Within DD-RSH-CAM, a S-on-O substitution (S_O) in Nb2P4O15 (No. 4) (site 2a at 0.16 0.21 0.32) (remark: further charges may be stable) is found to have a (+4/+3) defect level above the top of the valence band of 2.08 eV, a (+4/+3) defect level below the bottom of the conduction band of 5.82 eV, a (+3/+2) defect level above the top of the valence band of 3.17 eV, a (+3/+2) defect level below the bottom of the conduction band of 4.73 eV, a (+2/+1) defect level above the top of the valence band of 4.16 eV and a (+2/+1) defect level below the bottom of the conduction band of 3.74 eV.